First-principles data

formula & space group & functional & avg. Bader vol. (La) [Å³] & avg. Bader vol. (Sc) [Å³] & avg. Bader vol. (Ir) [Å³] & avg. Bader vol. (O) [Å³] \\
\hline
LaScIrO$_{6}$ & P$\bar{3}$1c & DFT-r2SCAN & 19.3 & 8.3 & 10.6 & 14.5 \\